DFT results

Crystal  Symmetry  Case  Theory  Substitution energy [eV]
In2B5N7  Cm, no. 8  Al-on-B substitution (site 4 of 5), sublattice concentration 1/15  r2SCAN  -0.8